Simulation summary

When an As_{Si} center in WGeSi [I4mm] (substitution level 1/9) is calculated with WC (remark: doubtful: it includes the strain energy of another functional's geometry), the ΔE_sub is 1.04 eV.

When the (11-20) surface of ordered In0.5Ga0.5P0.5As0.5 [R3m] (4.1 Å thick) is calculated with GGA-PBE, the surface energy σ is 0.40 J m⁻².